Compound  System  Theory  Remark  Result
perovskite (SrTiO₃)_4 containing 1 Ti-site Zn and 2 Sr-site La  space group P1, fully optimized lattice, most stable atomic arrangement found  PBEsol  not checked against measurements  calculated electronic band gap 1.79 eV
P42/nmc tetragonal ZrO₂ containing 6.25% lanthanum and 6.25% niobium on the metal sites  zero stress, one Zr₂₈La₂Nb₂O₆₄ special quasirandom structure (SQS)  HSE06  not checked against measurements  calculated electronic band gap (counting any defect levels) 4.96 eV
Gd,Ce-codoped m-ZrO₂ (P21/c), 6.25% Gd and 3.12% Ce per cation site, compensating V_O on 1.56% of O sites  zero stress, one Zr₂₉Gd₂CeO₆₃ special quasirandom structure (SQS)  LDA  not checked against measurements; 4f levels left out  calculated electronic band gap (counting any defect levels) 1.92 eV
monoclinic (P21/c) HfO2 with Si on 12.5% of the cation sites, with the dopants filling adjacent cation planes in turn, normal to the polar phase's b axis  stress-free, Hf28Si4O64 cell  r²SCAN  not checked against measurements; the monoclinic phase is strongly distorted  calculated electronic band gap (counting any defect levels) 4.56 eV
Sr and Hf co-doped wurtzite AlN (8.33% and 8.33% of cation sites, respectively)  zero stress, one Al₄₀Sr₄Hf₄N₄₈ special quasirandom structure (SQS)  HSE06  this method missed its lab check  calculated electronic band gap (counting any defect levels) 3.58 eV
4-layer stack of MoSi2N4 in AbBcBbA BcCaCcB AbBcBbA BcCaCcB stacking  registry given bottom first, anions in caps  HSE06 on r2SCAN+rVV10 geometries  not checked against measurements  calculated electronic band gap 2.22 eV
Na and Sc co-doped wurtzite ZnO (4.17% and 4.17% of cation sites, respectively)  zero stress, one Zn₄₄Na₂Sc₂O₄₈ special quasirandom structure (SQS)  HSE06  this method missed its lab check  calculated electronic band gap (counting any defect levels) 2.63 eV
Y-doped polar orthorhombic (Pca2_1) HfO₂ with Y on 6.25% of cation sites, compensating vacancies on 1.56% and uncompensated vacancies on 1.56% of the O sites  stress-free, one SQS (Hf₃₀Y₂O₆₂), homogeneous switching, polar layers become spacers and spacers become polar  HSE06 on r2SCAN+rVV10 geometries  -  calculated electronic band gap (at the transition state) 2.16 eV